Simulation summary

Hf3CuC in Cmcm, (110) surface, 12.6 Å film | PET-OMAD-S (machine-learned potential) | E_surf: 2.23 J m-2
ScZrBi in P4/nmm, (001) surface, 7.9 Å film | r²SCAN | E_surf: 0.69 J m-2
PdAuIn₂ (101̄0) surface in P3̄m1, slab thickness = 10.9 Å | MACE-MPA-0 (machine-learned potential) | E_surf: 0.58 J m-2
Pt₄Pd₃ (010) surface in Immm, slab thickness = 9.8 Å | r2SCAN+SOC (remark: doubtful: it includes the strain energy of another functional's geometry) | E_surf: 1.92 J m-2
HfAs (110) surface in Cmcm, slab thickness = 10.0 Å | GGA-PBEsol | E_surf: 1.83 J m-2
Cd2HgTe3 in Cc, (010) surface, 20.7 Å film | GGA-PBEsol | E_surf: 0.22 J m-2
Lu₂TiO₅ (001) surface in Cmcm, slab thickness = 15.4 Å | SCAN+rVV10 (remark: doubtful: it includes the strain energy of another functional's geometry) | E_surf: 1.69 J m-2
MoCo₃Al₂ (101) surface in P4/mmm, slab thickness = 7.9 Å | r²SCAN | E_surf: 3.00 J m-2